Calculated properties

Ta3NbS8 [Pmm2], P substituting for S (site 1 of 4), 1 in 16
functional: PET-OMAD-S (machine-learned potential)
remark: doubtful: it includes the strain energy of another functional's geometry
substitution energy: 1.9 eV

cubic PbGe [F-43m, no. 216], antimony replacing germanium, substituted fraction x = 1/16
functional: SevenNet-0 (machine-learned potential)
substitution energy: -0.4 eV

tetragonal ordered Mg0.5Cd0.25Zn0.25S [I-42m, no. 121], manganese replacing zinc, +1.2% biaxial strain in the (001) plane, 1/4 doping
functional: PBE
substitution energy: 0.4 eV

hexagonal La2CuSi3 [P-6m2, no. 187], strontium replacing lanthanum, substituted fraction x = 1/8
functional: PBEsol
substitution energy: 1.1 eV

rhombohedral ordered In0.5Ga0.25Al0.25Sb [R3m, no. 160], zinc replacing gallium, substituted fraction x = 1/4
functional: PET-OMat-S (machine-learned potential)
substitution energy: 0.2 eV

orthorhombic ordered InBr0.5I0.5 [Amm2, no. 38], sulfur replacing bromine, substituted fraction x = 1/6
functional: PBE
remark: doubtful
substitution energy: 1.5 eV

tetragonal ordered K0.5Na0.5TaO3 [P4/mmm, no. 123], nitrogen replacing oxygen (4-fold site), substituted fraction x = 1/24
functional: r2SCAN
remark: doubtful: it includes the strain energy of another functional's geometry
substitution energy: 5.3 eV

trigonal Ga3AsSb2 [P3m1, no. 156], zinc replacing gallium (next to 3 As and 1 Sb), substituted fraction x = 1/12
functional: LDA
substitution energy: 0.3 eV